Computed values

## Cs<sub>2</sub>Pd<sub>3</sub>Bi<sub>3</sub> (space group P-6m2, No. 187)
r²SCAN+rVV10 results
net spin moment: 0.00 μ_B/atom

## Li<sub>2</sub>PdH<sub>3</sub> (space group Immm, No. 71)
r2SCAN results
net spin moment: 0.00 μ_B/atom

## Cs2ZrO3 (space group Cmcm)
HSE06 results
net spin moment: 0.00 μ_B/atom

## Sc<sub>3</sub>N<sub>2</sub>S (space group P6<sub>3</sub>/mmc, No. 194)
r2SCAN results
net spin moment: 0.00 μ_B/atom

## Cd<sub>2</sub>SiS<sub>4</sub> (space group I-42m, No. 121)
r²SCAN+rVV10 results
net spin moment: 0.00 μ_B/atom

## RbBiHf<sub>2</sub>O<sub>6</sub> (space group R3, No. 146)
r2SCAN results
net spin moment: 0.00 μ_B/atom

## NaNbO<sub>3</sub> (space group R-3c, No. 167)
r²SCAN+rVV10 results
net spin moment: 0.00 μ_B/atom

## Ag<sub>2</sub>HgI<sub>4</sub> (space group P2<sub>1</sub>/m, No. 11)
r2SCAN results
net spin moment: 0.00 μ_B/atom

## HfZrS<sub>2</sub> (space group P-6m2, No. 187)
r2SCAN results
net spin moment: 0.00 μ_B/atom

## NaAcTi2O6 (space group Amm2)
rev-vdW-DF2 results
net spin moment: 0.00 μ_B/atom

## Ca<sub>3</sub>SbH(BH<sub>4</sub>)<sub>2</sub> (space group P2<sub>1</sub>, No. 4)
r2SCAN results
net spin moment: 0.00 μ_B/atom

## AgBa<sub>2</sub>PF<sub>2</sub> (space group P6<sub>3</sub>/mmc, No. 194)
r2SCAN results
net spin moment: 0.00 μ_B/atom

## LiCaAs (space group Pnma, No. 62)
r2SCAN results
net spin moment: 0.00 μ_B/atom

## Zr<sub>3</sub>Sb (space group I-4, No. 82)
r2SCAN results
net spin moment: 0.00 μ_B/atom

## HfZr<sub>2</sub>B<sub>2</sub>C<sub>2</sub> (space group R-3m, No. 166)
r2SCAN results
net spin moment: 0.00 μ_B/atom

## BaHgGe (space group P6<sub>3</sub>/mmc, No. 194)
r2SCAN results
net spin moment: 0.00 μ_B/atom

## NaVMoO6 (space group Cm)
r2SCAN results
net spin moment: 0.00 μ_B/atom

## Lu2Ge2O7 (space group P41212)
r2SCAN results
net spin moment: 0.00 μ_B/atom

## BaSrMg<sub>2</sub>S<sub>4</sub> (space group Cm, No. 8)
r²SCAN+rVV10 results
net spin moment: 0.00 μ_B/atom

## LuBr (space group R-3m)
r²SCAN+rVV10 results
remark: the magnetic order is undecided
net spin moment: 0.34 μ_B/atom

## ThPa<sub>3</sub>Co<sub>4</sub>Sn<sub>4</sub> (space group P-4m2, No. 115)
r2SCAN results
net spin moment: 0.00 μ_B/atom

## K<sub>2</sub>NaPO<sub>4</sub> (space group I-4, No. 82)
r²SCAN+rVV10 results
net spin moment: 0.00 μ_B/atom

## LuTe (space group P-6m2)
r2SCAN results
net spin moment: 0.40 μ_B/atom

## Ca5Au3 (space group I4/mcm)
r2SCAN results
net spin moment: 0.00 μ_B/atom